DFT results

Within ωB97X-D3(BJ), the gas-phase abstraction Rh(MeCp)(chd) + CH3 → Rh(cyclo[CH2CHCHCHCHCH])(MeCp) + CH4 (chd: 1,3-cyclohexadiene) is found to have a Hirshfeld charge of Rh in the first product of 0.30 e, a r_C–H (new bond in product 2) of 1.10 Å, a Mayer bond order of the second product's new carbon–hydrogen bond of 1.00 and a Hirshfeld charge on C in the second product of -0.17 e.